formula	space group	theory	modulus of elasticity in shear [GPa]	Young modulus [GPa]
Rh11VO18	P3	r²SCAN+U	108	283
ZnInNS	Pmn21	r²SCAN+rVV10	43	114
Hf2BeB3	P6/mmm	r2SCAN	220	495
Cu3Si	I4/mmm	PBEsol	65	173
Ca3InO4	Pm-3m	r2SCAN	63	161
YHfTaB6	P6mm	r2SCAN	227	518
LiNi2As	Fm-3m	r2SCAN	45	122
BiTa7O19	P-6c2	r2SCAN	36	101
VAl	Fd-3m	r2SCAN	53	137
MgMo2O7	Pa-3	r2SCAN	22	53
CrZrSbO6	P-31c	r²SCAN+U	110	282
magnesium chromite	Fd-3m	r2SCAN	75	198